compound; symmetry; case; theory; remark; result
orthorhombic (Pca2_1) HfO2(001) ferroelectric capacitor with Mo(110) electrodes at zero bias; -; 8 cation planes thick, bcc Mo strained to fit the film, abrupt single-domain model, polarization counted from cubic fluorite, with 1 O added for each outermost cation at its top interface, polarized away from the top interface; LDA on r2SCAN+rVV10 geometries; "not checked against measurements; an energy is sensitive to the k-mesh; includes any change in the interface's reconstruction"; ΔE vs. stoichiometric interface (ref. O2, 0 K, no correction) -4.25 eV per O added
gas-phase protolysis Ti(CH3)2Cp2 + HI → Ti(CH3)Cp2I + CH4; -; -; ωB97M-V//ωB97X-D3(BJ); this method missed its lab check on activation energies; TS enthalpy at 298 K relative to separated reactants (singlet pathway, step 2 of 2) -39.7 kJ mol⁻¹
2H-MoSe2 (P63/mmc) substitutionally doped with sulfur to 3.2×10²⁰ cm⁻³ (1% of the selenium sites); -; layered crystal in bulk form, neutral dopant superlattice, r2SCAN+rVV10 cell parameters of the undoped host, SOC excluded; r2SCAN on r2SCAN+rVV10 geometries; not checked against measurements; "energy of the conduction valley at 0.25 of the way from K to H relative to the band edge in the undoped host 0.179 eV; change on doping of the conduction-band valley energy at 0.25 from K to H relative to EC -0.010 eV; K valley depth below the valence band maximum (undoped host) 0.323 eV; change in the K-point valence valley depth below the VBM due to doping 0.007 eV"
a-In–Ga–Zn–O with cation ratio In:Ga:Zn = 5:1:6; -; "In atom (with a share of the trapped electrons; neighbours O at 2.09, 2.09, 2.20 and 2.47 Å; nearest metal Zn at 2.66 Å; 1.92 Å from the defect) at an O vacancy holding one H (charge -1; as H on metal; the missing O was bonded to 2 In and 2 Zn; nearest metals Zn at 1.8 Å, In at 1.9 Å, In at 1.9 Å, Zn at 2.5 Å and Zn at 3.1 Å)"; r²SCAN; "such values missed their lab check, which had only other elements; a learned potential made the glass; the structure isn't a minimum in HSE06; metals trap two of the electrons, and in HSE06 such forms are almost never as stable as charge +1; the sign means little, as η is near 1"; "¹¹⁵In quadrupole coupling C_Q (eQV_zz/h) 233 MHz; electric-field-gradient (EFG) asymmetry η 0.86"
C on Si's site near the interface of nitrided SiO2 on 4H-SiC(11-20); -; 3.7 Å into the 4H-SiC from interface 1, at a site bonded to 4 C; HISS; "one site in one model; the same calculation in HSE06 missed its lab check"; "spacing of the (q/q−1) and (q+1/q) charge transition levels, U_eff = ε(q/q−1) − ε(q+1/q), at q = 0 2.98 eV; spacing of the (q/q−1) and (q+1/q) charge transition levels, U_eff = ε(q/q−1) − ε(q+1/q), at q = -1 0.45 eV"
monoclinic ZrO2; P2_1/c, #14; vacancy–Sc complex (VO–ScZr), charge 0, spin 1/2, on the O site with 3 Zr at a mean 2.09 Å, about C1 symmetry, nucleus: Zr with 7 O at 2.06 to 2.27 Å, 3.4 Å from the atom with the most spin; DD-PBE0 on HSE06 geometries; not checked against measurements; ⁹¹Zr quadrupole coupling constant CQ -27.1 MHz
bare AlN(10-10) surface; -; ordered monolayer of the carboxylic acid C8H8O2 (R-COOH → RCOO* + H*, R = benzyl, H* on a surface anion); rev-vdW-DF2; "not checked against measurements; a small difference, which magnifies errors"; "reaction energy ΔEr per molecule inserted into the monolayer (from 2.59 to 3.24 molecules/nm², negative if downhill) -5.0 eV; reaction energy ΔEr per molecule inserted into the monolayer (from 3.24 to 4.32 molecules/nm², negative if downhill) -2.5 eV"
diffusion of the pair of substitutional Cl and a vacancy on Sc sites in bulk L12 Al3Sc; -; -; RPBE; "not checked against measurements; a path might leave an antisite behind"; migration energy 2.34 eV
MgO; Fm-3m, #225; O-site B (BO), neutral charge state, spin magnetic moment 3 μB; GGA-PBEsol; -; onsite force constant Φii of the boron atom along any direction 13.3 eV/Å²
amorphous In-Zn oxide (In:Zn = 5:1); -; "O atom (bonded to 4 In; 3.11 Å from the defect) at an O vacancy holding two H (charge 0; as two H on metals; the missing O was bonded to 3 In; nearest metals In at 1.8 Å, In at 2.3 Å, In at 2.4 Å, In at 3.1 Å and In at 3.3 Å)"; r²SCAN; "such values missed their lab check; a learned potential made the glass"; "¹⁷O quadrupole coupling constant (C_Q) -2.75 MHz; electric-field-gradient (EFG) asymmetry η 0.49"
cubic Y2O3; Ia-3; Si on Y's site next to Si on Y's site, charge +1, spin 1/2, on the Y site with 6 O at a mean 2.28 Å and the Y site with 6 O at a mean 2.28 Å, about C1 symmetry, nucleus: O with 4 Y at 2.20 to 2.33 Å, 3.99 Å from the atom with the most spin; r2SCAN on HSE06 geometries; this charge is never the stable one; "oxygen-17 quadrupole coupling constant (QCC) -0.73 MHz; Voronoi spin population of the atom 0.054 electrons"
gas-phase ligand-exchange TS for SiF4 + GeH4 → SiHF3 + GeH3F; -; on the singlet potential energy surface; ωB97X-D3(BJ); -; "bond-forming Ge···F distance 2.06 Å; forming-bond Ge-F Mayer BO 0.34"
a-In–Ga–Zn–O with cation ratio In:Ga:Zn = 3:1:2; -; "metal with a share of the trapped electrons at an O vacancy holding one H (charge -1; with two electrons trapped on metals)"; LAK on r2SCAN geometries; "such values missed their lab check, which had only other elements; a learned potential made the glass; most sites may ionize in a larger cell; some sites aren't minima in HSE06; some sites include a lasting rearrangement of the glass; most sites are probably less stable than at charge +1"; "¹¹⁵In C_Q magnitude (mean of 28 In sites) 268 MHz; lowest absolute value of C_Q(¹¹⁵In) across 28 sites occupied by indium 87 MHz; maximum magnitude of the ¹¹⁵In quadrupolar coupling constant C_Q over 28 In sites 431 MHz; ¹¹⁵In NQCC (C_Q) magnitude scatter (1σ, N = 28 In sites) 89 MHz; unsigned ¹¹⁵In QCC (C_Q), avg. of the 10 sites with In–O CN of 3 302 MHz; unsigned ¹¹⁵In QCC (C_Q), avg. of the 6 sites with In–O CN of 4 259 MHz"
low-density amorphous InGaZnO4 (5.24 g/cm³); -; "Zn atom (neighbours O at 1.94, 1.98, 2.00 and 2.09 Å; nearest metal Zn at 3.26 Å; 4.59 Å from the defect) at an O vacancy holding one H (charge 0; as H on metal; the missing O was bonded to 2 Ga and 1 Zn; nearest metals Ga at 2.1 Å, Ga at 2.5 Å, Zn at 2.7 Å, Ga at 3.4 Å and In at 3.4 Å)"; LAK on r2SCAN geometries; "not checked against measurements; a learned potential made the glass; the isotropic part lacks core polarization; this form is never the stable one in HSE06"; "contact hyperfine coupling to the Zn-67 nucleus 14.8 MHz; smallest-magnitude principal value of the ⁶⁷Zn hyperfine tensor 13.8 MHz; zinc-67 principal hyperfine parameter A of intermediate magnitude 14.0 MHz; zinc-67 principal hyperfine parameter A of largest magnitude 16.7 MHz"
diamond cubic Si; Fd-3m, #227; Ga–Ga complex (GaSi–GaSi), net spin moment: 0 μB for charge 0, 1 μB for charge -1; HSE; -; "trap level Et − Ev (0/−) 0.55 eV; trap depth Ec − Et (0/−) 0.59 eV"
sixth transition state in the aqueous cleavage of the Ge-O bond of Ge(OH)3-OGe(OH)3 (a cluster model of GeO2) by oxalic acid; -; "3 further explicit waters, etchant at 1 mol/L, associative path; at this point: Ge-O breaks"; ωB97M-V/SMD//B3LYP-D4; the vibrations don't confirm a saddle; "Ge–O(leaving group) Wiberg bond index 0.04; IAO charge on the central Ge atom 1.74 e; IAO partial charge of the leaving oxygen atom -0.87 e"
Ni_i in amorphous Zr2Al2O7; -; +2 charge state, average over supercells; r2SCAN+rVV10 on r2SCAN geometries; "not checked against measurements; a learned potential made the glass"; Em for migration 10 Å away from the lowest-energy site 2.72 eV
zinc-blende GaAs; F-43m; Ga on As's site next to a vacancy of As, in its lowest form at each charge; HSE; a charge isn't stable at this strain; "Fermi level above EV at which the stable charge state changes between 0 and -1, for a hydrostatic volume change of +1.5% 0.523 eV; (0/-1) transition level above the valence band maximum under +2% biaxial (001) in-plane strain, for the lowest-energy orientation 0.337 eV"
a-SiO2 (4.1 OH/nm²); -; "etch step (*O)SiF3 + Cl2(g) → *OCl + SiClF3(g) (Cl2 breaking the last Si-O back bond; once the site has reacted with 1 HF), initial d(Si-F) = 1.56, 1.57, 1.58 Å and d(Si-O) = 1.59 Å at the reacting Si, 1.59 Å bond broken, cell area 1.45 nm²"; RPBE//r2SCAN+rVV10; "r2SCAN+rVV10 missed its lab check on barriers; a lower path may exist; one patch of a glass that a learned potential made; one site of one small amorphous model; the surface is metastable, as it has a lower form"; "reaction barrier measured from the adsorbed initial state 3.76 eV; transition-state energy relative to the separated reactants 3.80 eV; backward barrier from the surface-bound products 2.35 eV; overall reaction barrier, taken as the greatest climb from any state to a later one on the energy profile including desorption 3.80 eV"
Nb; Im-3m, #229; magnesium replacing niobium at the pure screw (1/2)⟨111⟩ dislocation, dislocation with b = 1/2⟨111⟩ lying along ⟨111⟩, defect–image distance 8.5 Å along the line; RPBE on PBEsol geometries; the same calculation in r2SCAN missed its lab check in other metals; defect–dislocation interaction energy, with attraction counted as positive 0.03 eV
Cl-terminated Ge(001)-(2×1); -; "reaction BH3(g) + Cl* → BH2* + HCl(g) (exchange with a surface group; the two bonds swap partners) at a surface Sn atom next to Ge, surface supercell of 2.56 nm²"; ωB97M-V//r2SCAN+rVV10; "not checked against measurements; the saddle covers only part of the step"; "activation energy with respect to the adsorbed reactant 0.90 eV; transition-state energy relative to the separated reactants 0.43 eV; energetic span of the reaction path, desorption included (largest rise from any state to a later one) 0.90 eV"
reaction 2 WOCl4(g) + B2H6(g) → W(s) + WO2Cl2(g) + 2 BCl3(g) + 3 H2(g); -; -; ωB97M(2) with measured sublimation enthalpies; the same calculation in ωB97M-V missed its lab check; reaction enthalpy at 298 K -1.64 eV
CuAu-type GaInAs2; -; vacancy–Be complex (VAs–BeGa), In and Ga in alternate (001) planes (the real alloy is mostly random), charge +2, atom: As with 1 Be at 2.21 Å, 1 Ga at 2.48 Å and 2 In at 2.62 Å, 2.2 Å from the defect; r²SCAN; -; "ground-state partial charge on arsenic from Bader analysis -1.05 e; defect-induced change in the Bader charge on arsenic -0.36 e"
4H-SiC; P63mc; C on Si's site next to vanadium (V, which isn't a vacancy) on Si's site, 4H polytype, charge 0, spin 1/2, on the quasi-cubic site of Si and the quasi-cubic site of Si, about C1 symmetry, nucleus: C with 4 C at 1.62 to 1.67 Å, part of the defect, 3.07 Å from the atom with the most spin; PBEsol on HSE06 geometries; -; "isotropic HFCC for ¹³C 44.0 MHz; ¹³C anisotropic hyperfine parameter b (A∥ = a + 2b) 1.87 MHz; Voronoi spin population of the atom 0.019 electrons"